Computed values

crystal & space group & system & functional & result \\
\hline
α-Al2O3 & R-3c & Cr on Al's site, neutral, 3 unpaired electrons & DFT-PBEsol & d_Cr–O (3 nearest O) 1.94 angstrom; stretching force constant between chromium and each of its 3 nearest oxygen atoms 8.4 eV/Å²; Cr–O distance (4th to 6th nearest O atoms) 1.99 angstrom; k$_{stretch}$(Cr–O) for the 4th–6th nearest O 5.7 eV/Å² \\
B1 MgO & - & Cr$_{\mathrm{Mg}}$ center, q = +1, 3 unpaired spins & DFT-HSE06 & d_Cr–O (6 nearest O) 2.02 angstrom; stretching force constant between chromium and each of its 6 nearest oxygen atoms 3.8 eV/Å² \\